Computed values

| crystal | space group | method | enthalpy of formation [eV atom⁻¹] |
|---|---|---|---|
| GeSi6C | R3m | MACE-MPA-0 (machine-learned potential) | 0.23 |